First-principles data

Formula & Symmetry & Case & Theory & Result \\
\hline
Rb$_{2}$MgFeH$_{6}$ & P-3m1 & (11-20) slab, t$_{film}$ = 6.0 Å & v2-sregTM & E$_{vac}$ − E$_{CBM}$ 1.47 eV \\
Ta$_{7}$Mo & I4/mmm & (1 0 0) slab, t$_{film}$ = 4.6 Å & EAM (force field) & surface energy 2.01 J/m² \\